Computed values

| formula | system | functional | remark | nearest-neighbour distance from adsorbate Ni to surface Ni [angstrom] | shortest interfacial Ni–Al bond, adsorbate Ni to surface Al [angstrom] | shortest interfacial Cl–Al bond, adsorbate Cl to surface Al [angstrom] | Ni–Cl bond length in the adsorbate [angstrom] |
|---|---|---|---|---|---|---|---|
| NiCl on Al/Ni-terminated NiAl(110) in the presence of preadsorbed Al(CH3) (7.5 × 10¹⁴ cm⁻²) | cell cross-section 0.94 nm^2 | rev-vdW-DF2 | the layer rearranges into a higher form than its reference, and a lower one may exist; an adsorbed state may be short-lived | 2.46 | 2.49 | 2.38 | 2.35 |